| compound | system | theory | dipole moment [D] |
|---|---|---|---|
| gaseous TiPh(OMe)3 | name: trimethoxo(phenyl)titanium | ωB97M-V without VV10//ωB97X-D3(BJ) | 1.89 |